First-principles data

According to DFT-r2SCAN, HgInPSe (No. 160) has a bulk modulus B0 of 58 GPa.

According to DFT-PBEsol, CaNiGeSi2 (No. 107) has a bulk modulus B0 of 100 GPa.

At the PET-OMAD-S (machine-learned potential) level, Sc3PtRh2Ga3 (No. 189) shows a bulk modulus B0 of 127 GPa.

At the DFT-HSE06 level, TaNiSi (F-43m) shows a bulk modulus B0 of 205 GPa.

According to DFT-HSE06, Ti3Mo2Ni (P4/mmm) has a bulk modulus B0 of 178 GPa.

According to DFT-HSE06, NbW2Mo (No. 216) has a bulk modulus B0 of 281 GPa.

At the rVV10 level, Sb2SnSe5 (No. 1) shows a bulk modulus B0 of 14 GPa.

At the DFT-PBEsol level, Ta5W4 (No. 164) shows a bulk modulus B0 of 253 GPa.

According to DFT-PBEsol, LaCo5Al2 (I4/mmm) has a bulk modulus B0 of 145 GPa.

At the PET-OMat-S (machine-learned potential) level, Ti3SiC (Pm-3m) shows a bulk modulus B0 of 154 GPa.

According to DFT-HSE06, BaPb2MgO (No. 123) has a bulk modulus B0 of 45 GPa.

According to PET-OMat-S (machine-learned potential), ZnIn6SnN8 (P-42m) has a bulk modulus B0 of 119 GPa.

According to DFT-PBEsol, AuVO3 (No. 8) has a bulk modulus B0 of 81 GPa.

At the DFT-PBEsol level, LiHfIrGe (No. 216) shows a bulk modulus B0 of 166 GPa.

At the GAM level, Hf3VC4 (No. 221) shows a bulk modulus B0 of 234 GPa.

According to DFT-PBEsol, NbMoN (No. 129) has a bulk modulus B0 of 312 GPa.